Calculated properties

[PBE] GaAlN2 [Cm], neutral Al vacancy (site 1 of 3), 36-atom cell: average outward displacement of the defect's nearest neighbors = 0.234 angstrom, maximum displacement of a host atom from its unrelaxed position = 0.242 angstrom
[r2SCAN] Ca6BiSiN2 [Fm-3m], neutral Bi-on-Si antisite, 40-atom cell: average outward displacement of the defect's nearest neighbors = 0.053 angstrom, maximum displacement of a host atom from its unrelaxed position = 0.053 angstrom
[PBE] Li5PCl2 [P2/m], neutral Li vacancy (site 3 of 5), 32-atom cell: average outward displacement of the defect's nearest neighbors = -0.149 angstrom, maximum displacement of a host atom from its unrelaxed position = 1.232 angstrom
[PBEsol] AlGa2As3 [Imm2], neutral missing Ga atom (VGa), supercell size: 30 atoms: average outward displacement of the defect's nearest neighbors = -0.277 angstrom, maximum displacement of a host atom from its unrelaxed position = 0.313 angstrom
[PBEsol] MgSi2 [R-3m], neutral missing Mg atom (VMg), supercell size: 48 atoms: average outward displacement of the defect's nearest neighbors = -0.072 angstrom, maximum displacement of a host atom from its unrelaxed position = 0.198 angstrom
[PBEsol] SiGe5 [I-4m2], neutral Ge-on-Si antisite defect (GeSi), supercell size: 30 atoms: average outward displacement of the defect's nearest neighbors = 0.041 angstrom, maximum displacement of a host atom from its unrelaxed position = 0.041 angstrom
[PBE] Ge7C [P-43m], neutral missing C atom (VC), supercell size: 32 atoms: average outward displacement of the defect's nearest neighbors = -0.170 angstrom, maximum displacement of a host atom from its unrelaxed position = 0.170 angstrom
[r2SCAN] Bi2Se [P-3m1], neutral missing Se atom (VSe) (6-fold site), supercell size: 36 atoms: average outward displacement of the defect's nearest neighbors = 0.115 angstrom, maximum displacement of a host atom from its unrelaxed position = 0.165 angstrom